Simulation summary

* gas-phase ligand-exchange intermediate (reactants Hf(CH3)2Cl2 + Al(CH3)3, products Hf(CH3)3Cl + Al(CH3)2Cl), singlet, containing both reactant and product bonds, off the reaction pathway: ωB97X-D3(BJ) Al–Cl distance (bond formed in the reaction) 2.28 angstrom, Mayer bond order of the Al–Cl bond formed in the reaction 0.65
* intermediate of the gas-phase ligand exchange WO2Cl2 + Al(N(CH3)2)3 → WO2(N(CH3)2)Cl + Al(N(CH3)2)2Cl, spin singlet, original and newly formed bonds coexisting: ωB97X-D3(BJ) Al–Cl distance (bond formed in the reaction) 2.26 angstrom, Mayer bond order of the Al–Cl bond formed in the reaction 0.70